polar orthorhombic (Pca21) ZrO₂ with Ce on 12.5% of the cation sites, (001) film at +2% biaxial strain, one quasi-random Zr28Ce4O64 cell
functional: r²SCAN+rVV10
volume per cation site: 35.83 Å³
mean polar displacement of the anions from their fluorite sites: 0.241 Å
mean in-plane stress (positive if tensile): 7.5 GPa

wurtzite-type GaN with calcium substituted on 4.17% and niobium on 2.08% of the cation sites, stress-free, one quasi-random Ga45Ca2NbN48 cell, lowest unconstrained path found for polarization reversal in 48 formula units
functional: r²SCAN+rVV10
volume per cation site (at the transition state): 23.75 Å³
c/a ratio (at the transition state): 1.641
calculated band gap (at the transition state): 1.99 eV

polar Pca2₁ phase of HfO₂ with 6.25 cat.% Al and compensating vacancies on 1.56% of O sites, (001) film at -3% biaxial strain, one quasi-random Hf30Al2O63 cell, uniform polarization reversal through the tetragonal structure
functional: r²SCAN+rVV10
volume per cation site (at the transition state): 31.47 Å³
calculated band gap (at the transition state): 4.56 eV

polar orthorhombic (Pca21) Hf0.5Zr0.5O2 with Y on 6.25% of the cation sites and compensating vacancies on 1.56% of the O sites, (111) film at +2% biaxial strain, one quasi-random Hf15Zr15Y2O63 cell, lowest unconstrained path found for polarization reversal in 32 formula units
functional: r²SCAN+rVV10
volume per cation site (at the transition state): 34.33 Å³
calculated band gap (at the transition state): 4.16 eV

GaN:Ca,Zr (25 and 25 cat%, respectively), layered hexagonal structure with the layers fixed flat, stress-free, one quasi-random Ga24Ca12Zr12N48 cell
functional: r²SCAN+rVV10
volume per cation site: 26.51 Å³
c/a ratio: 1.304

polar orthorhombic (Pca21) HfO2 with Mg on 3.12% of the cation sites and compensating vacancies on 1.56% of the O sites, (001) film at 0% biaxial strain, one quasi-random Hf31MgO63 cell, uniform polarization reversal with oxygen crossing the cation planes, through Pbcm
functional: r²SCAN+rVV10
volume per cation site (at the transition state): 32.42 Å³
calculated band gap (at the transition state): 3.96 eV

wurtzite Al₀.₇₅Sc₀.₂₅N containing 2.08 at.% indium relative to total cations, stress-free, one quasi-random Al35Sc12InN48 cell
functional: r²SCAN+rVV10
volume per cation site: 22.63 Å³
c/a ratio: 1.558
mean internal parameter u: 0.3899

tetragonal (P42/nmc) ZrO2 with Ti on 6.25% of the cation sites, clamped to the polar phase's (111) plane at -1% biaxial strain, in its own lowest orientation, one quasi-random Zr30Ti2O64 cell
functional: r²SCAN+rVV10
volume per cation site: 33.48 Å³
mean in-plane stress (positive if tensile): -1.0 GPa